First-principles data

H-transfer step from adsorbed AlHBr to the Mo(110) surface, AlHBr* → AlBr* + H* | rev-vdW-DF2 | Al-H distance in the transition state (breaking bond): 2.19 Å | magnitude of the transition state's imaginary frequency (rigid slab): 460 cm-1 | net Bader charge on the adsorbate in the transition state: 0.00 e | zero-point correction to the forward barrier: -0.04 eV